LDA run on HfS2Te2V (P2/m) finished: net magnetization = 0.2 Bohr magnetons per atom
LDA run on Pu-Ni-Sn compound Pu2Ni2Sn (P4/mbm), (100) surface plane, slab thickness = 10.6 Å (remark: not the ground state) finished: net magnetization = 2.1 Bohr magnetons per atom
optPBE-vdW run on Cu3V2O8 (copper vanadium oxide), (001) thin film, film thickness ~12 Å finished: net magnetization = 0.1 Bohr magnetons per atom
r2SCAN run on Fe-Pt-Pd compound FePt4Pd, (101) thin film, film thickness ~11 Å finished: net magnetization = 0.8 Bohr magnetons per atom